Computed values

isolated neutral Ar–Ag atom pair, lowest state found, E(AB) − E(A) − E(B)
functional: scalar-relativistic MP2
remark: not checked against measurements
potential energy of interaction with the atoms 0.7 Å apart: 531.8 eV
potential energy of interaction with the atoms 0.8 Å apart: 314.8 eV
potential energy of interaction with the atoms 0.9 Å apart: 192.0 eV
potential energy of interaction with the atoms 1 Å apart: 121.6 eV
potential energy of interaction with the atoms 1.1 Å apart: 79.47 eV
potential energy of interaction with the atoms 1.2 Å apart: 52.91 eV

isolated neutral Mg–Ga atom pair, lowest state found, E(AB) − E(A) − E(B)
functional: scalar-relativistic CCSD(T)
remark: not checked against measurements
potential energy of interaction with the atoms 1.8 Å apart: 3.987 eV
potential energy of interaction with the atoms 2 Å apart: 1.799 eV
potential energy of interaction with the atoms 2.2 Å apart: 0.624 eV
potential energy of interaction with the atoms 2.4 Å apart: 0.041 eV
potential energy of interaction with the atoms 2.6 Å apart: -0.209 eV

an isolated pair of neutral C and Mo atoms, lowest electronic state found, relative to the separate atoms
functional: scalar-relativistic LDA
remark: not checked against measurements
potential energy of interaction with the atoms 0.4 Å apart: 996.2 eV
potential energy of interaction with the atoms 0.45 Å apart: 718.9 eV
potential energy of interaction with the atoms 0.5 Å apart: 531.9 eV
potential energy of interaction with the atoms 0.6 Å apart: 304.7 eV
potential energy of interaction with the atoms 0.7 Å apart: 176.2 eV
potential energy of interaction with the atoms 0.8 Å apart: 101.2 eV

an isolated pair of neutral Ni and Sr atoms, lowest electronic state found, relative to the separate atoms
functional: scalar-relativistic r2SCAN
remark: not checked against measurements
potential energy of interaction with the atoms 0.6 Å apart: 958.4 eV
potential energy of interaction with the atoms 0.7 Å apart: 538.7 eV
potential energy of interaction with the atoms 0.8 Å apart: 300.1 eV
potential energy of interaction with the atoms 0.9 Å apart: 173.7 eV
potential energy of interaction with the atoms 1 Å apart: 103.9 eV
potential energy of interaction with the atoms 1.1 Å apart: 63.22 eV

isolated neutral C–Zr atom pair, lowest state found, E(AB) − E(A) − E(B)
functional: scalar-relativistic LDA
remark: not checked against measurements
potential energy of interaction with the atoms 0.9 Å apart: 59.54 eV
potential energy of interaction with the atoms 1 Å apart: 32.49 eV
potential energy of interaction with the atoms 1.1 Å apart: 15.92 eV
potential energy of interaction with the atoms 1.2 Å apart: 6.029 eV
potential energy of interaction with the atoms 1.3 Å apart: 0.135 eV
potential energy of interaction with the atoms 1.4 Å apart: -3.340 eV

isolated neutral Ag–Lu atom pair, lowest state found, E(AB) − E(A) − E(B)
functional: scalar-relativistic r2SCAN
remark: not checked against measurements
potential energy of interaction with the atoms 0.4 Å apart: 7524.9 eV
potential energy of interaction with the atoms 0.45 Å apart: 5215.0 eV
potential energy of interaction with the atoms 0.5 Å apart: 3659.5 eV
potential energy of interaction with the atoms 0.6 Å apart: 1946.9 eV
potential energy of interaction with the atoms 0.7 Å apart: 1105.7 eV
potential energy of interaction with the atoms 0.8 Å apart: 642.2 eV

isolated neutral S–Ge atom pair, lowest state found, E(AB) − E(A) − E(B)
functional: scalar-relativistic MP2
remark: not checked against measurements
potential energy of interaction with the atoms 1.8 Å apart: -4.945 eV

an isolated pair of neutral Ti and Zr atoms, lowest electronic state found, relative to the separate atoms
functional: scalar-relativistic r2SCAN
remark: not checked against measurements
potential energy of interaction with the atoms 0.6 Å apart: 865.2 eV
potential energy of interaction with the atoms 0.7 Å apart: 517.4 eV
potential energy of interaction with the atoms 0.8 Å apart: 308.0 eV